At the r2SCAN level, CuMgOF2 (P1, no. 1) shows a volume of 10.8 Å³ per atom. According to r2SCAN, the copper hafnium oxide Cu4HfO4 (I41/a, no. 88) has a formation energy of -1.43 eV per atom. According to r2SCAN, the barium niobium cobalt arsenide BaNb2Co2As4 (P-6m2, no. 187) has a formation energy of -0.60 eV per atom. According to r2SCAN+rVV10, the niobium molybdenum manganese phosphide NbMoMn3P5 (Pmma, no. 51) has a formation energy of -0.62 eV per atom.